Compound; Symmetry; Method; Remark; Result
Pt3Rh5; Cmmm; r2SCAN; -; "unscreened plasma energy of free electrons 7.88 eV; least unscreened plasma energy over polarisations 7.48 eV; plasmonic quality −ε1/ε2 at 633 nm 1.1; sunlight absorbed by an opaque piece 17 %; daylight through a 10 nm film 12 %; width of hyperbolic range 0.00 eV"
Ga3Zr4; P6/mmm; r2SCAN; metallic, and in good metals electrons carry most of the heat; "bulk over shear modulus 1.31; longitudinal sound speed 5.73 km/s; transverse sound speed 3.53 km/s; mean sound speed 3.89 km/s; Debye temperature 434 K; minimum lattice thermal conductivity 1.0 W/(m K)"